Simulation summary

crystal, case, method, remark, result
pristine TiN(100), "reaction MoOF4 → MoOF3* + F* at a full inhibitor layer of butanethiol (bound by BuSH → C4H9S* + ½ H2; 5.6 per nm²), 1.78 nm² supercell, gas pressure 10 Pa", transition-state theory on r2SCAN+rVV10, "not checked against measurements; from a constrained structure, not a true saddle; its electronic state is in doubt; other bonds change too; the adsorbed precursor is ionized, so this holds only at about one per cell; the inhibitors move aside, over an unknown barrier; the reference layer relaxed to a lower form; the top may be a constrained point on the way into the layer; with estimated vibrations", "log10(net TOF / s⁻¹) at 250 °C, without competing reactions -6.4; log10(net TOF / s⁻¹) at 400 °C, without competing reactions -5.0; log10(net TOF / s⁻¹) at 550 °C, without competing reactions -4.1"
clean W(110) surface, "reaction toluidine → C7H8N* + H* (by N-H scission; toluidine = p-toluidine), 1.13 nm² supercell, gas pressure 10 Pa", transition-state theory on rev-vdW-DF2//r2SCAN+rVV10, this method missed its lab check on sticking probabilities; assumes that the H is carried off; with estimated vibrations, "log10(net TOF / s⁻¹) at 150 °C, without competing reactions 3.7; log10(net TOF / s⁻¹) at 250 °C, without competing reactions 4.3; log10(net TOF / s⁻¹) at 350 °C, without competing reactions 4.3; log10(net TOF / s⁻¹) at 450 °C, without competing reactions 4.3"
a-Si3N4 with 4.3 NH2/nm² and 4.3 NH/nm², "reaction Mo(CO)6 → Mo(CO)5* + CO at a full inhibitor layer of hexafluoroacetylacetone (enol) (bound by Hhfac + NH2* → C5HO2F6* + NH3; 1.7 per nm²), 1.16 nm² supercell, gas pressure 10 Pa", transition-state theory on r2SCAN+rVV10, not checked against measurements; its edge-sharing tetrahedra may be unusually reactive; one patch of a glass that a learned potential made; the slab has a lower form; with estimated vibrations, "log10(net TOF / s⁻¹) at 150 °C, without competing reactions -19.2; log10(net TOF / s⁻¹) at 250 °C, without competing reactions -15.6; log10(net TOF / s⁻¹) at 350 °C, without competing reactions -13.1"
"OH/H-terminated Si(100)-(2×1) (one of each per dimer, all OH on the same side of the dimer row)", "reaction Si-H* + aniline → Si-NHPh* + H2, 1.18 nm² supercell, gas pressure 10 Pa", transition-state theory on rev-vdW-DF2//r2SCAN+rVV10, this method missed its lab check on sticking probabilities; with estimated vibrations, "log10(net TOF / s⁻¹) at 150 °C, without competing reactions -13.1; log10(net TOF / s⁻¹) at 250 °C, without competing reactions -10.8; log10(net TOF / s⁻¹) at 350 °C, without competing reactions -9.1; log10(net TOF / s⁻¹) at 450 °C, without competing reactions -8.0"
clean Ru(0001) surface, "reaction Mo(PhEt)2 → C16H19Mo* + H* (by C-H scission; Mo(PhEt)2 = bis(ethylbenzene)molybdenum), 1.01 nm² supercell, gas pressure 10 Pa", transition-state theory on rev-vdW-DF2//r2SCAN+rVV10, this method missed its lab check on sticking probabilities; a structure isn't fully relaxed; crowded by its periodic images; the adsorbed molecule has a nearly broken bond, "log10(net TOF / s⁻¹) at 150 °C, without competing reactions 4.2; log10(net TOF / s⁻¹) at 250 °C, without competing reactions 4.1; log10(net TOF / s⁻¹) at 350 °C, without competing reactions 4.1; log10(net TOF / s⁻¹) at 450 °C, without competing reactions 4.0"
amorphous Al2O3 film surface with an areal OH density of 7.2/nm², "reaction Mo(CO)6 → Mo(CO)5* + CO at a full inhibitor layer of bis(dimethylamino)dimethylsilane (bound by SiMe2(NMe2)2 + H* → SiC4H12N* + C2H7N; 1.8 per nm²), less one molecule per cell,, 1.11 nm² supercell, gas pressure 10 Pa", transition-state theory on ωB97M-V//r2SCAN+rVV10, not checked against measurements; an unconfirmed saddle; one patch of a glass that a learned potential made; the slab has a lower form; with estimated vibrations, "log10(net TOF / s⁻¹) at 150 °C, without competing reactions -5.1; log10(net TOF / s⁻¹) at 250 °C, without competing reactions -4.2; log10(net TOF / s⁻¹) at 350 °C, without competing reactions -3.6"
amorphous SiO2 film surface with an areal OH density of 4.1/nm², "reaction [C2H2N3]* + Hf(NMe2)4 → NMe2* + [C2H2N3]Hf(NMe2)3 (Hf(NMe2)4 = tetrakis(dimethylamido)hafnium) at a full inhibitor layer of 1,2,4-triazole (bound by triazole + OH* → C2H2N3* + H2O; 3.4 per nm²), 1.45 nm² supercell, gas pressure 10 Pa", transition-state theory on r2SCAN+rVV10, "not checked against measurements; from a constrained structure, not a true saddle; one patch of a glass that a learned potential made; the slab has a lower form; with estimated vibrations", "log10(net TOF / s⁻¹) at 150 °C, without competing reactions -2.5; log10(net TOF / s⁻¹) at 250 °C, without competing reactions -2.9; log10(net TOF / s⁻¹) at 350 °C, without competing reactions -3.2"
amorphous Ta2O5 film surface with an areal OH density of 4.7/nm², "reaction O-H* + MoCl5 → O-MoCl4* + HCl at a full inhibitor layer of bis(dimethylamino)dimethylsilane (bound by SiMe2(NMe2)2 + H* → SiC4H12N* + C2H7N; 3.1 per nm²), less one molecule per cell,, 1.27 nm² supercell, gas pressure 10 Pa", transition-state theory on r2SCAN+rVV10, "not checked against measurements; an unconfirmed saddle; one patch of a glass that a learned potential made; other bonds change too; the adsorbed precursor is ionized, so this holds only at about one per cell; the slab has a lower form; with estimated vibrations", "log10(net TOF / s⁻¹) at 250 °C, without competing reactions 4.1; log10(net TOF / s⁻¹) at 400 °C, without competing reactions 3.7; log10(net TOF / s⁻¹) at 550 °C, without competing reactions 3.0"